Calculated properties

monoclinic HfO<sub>2</sub>, Co<sub>Hf</sub> center, charge -1, spin 2, about C1 symmetry
functional: r2SCAN on HSE06 geometries
net spin on all the Co atoms: 3.07 electrons
net spin on all the Hf atoms: 0.02 electrons
net spin on all the O atoms: 0.91 electrons

c-Si, Co<sub>i</sub> center, charge +1, spin 1, about Td symmetry
functional: r2SCAN on HSE06 geometries
net spin on all the Co atoms: 1.64 electrons
net spin on all the Si atoms: 0.36 electrons